DFT results

Compound & Symmetry & System & Theory & Harmonic wavenumber [cm⁻¹] \\
\hline
monoclinic InGaZnO$_4$ & P2/m, no. 10 & H interstitial defect, Ga and Zn ordered in rows, charge +1, C1 but nearly Cs symmetry, local vibrational mode: the highest of 3, mainly a stretch of O-H & HSE06 at r2SCAN's lattice & 3735 \\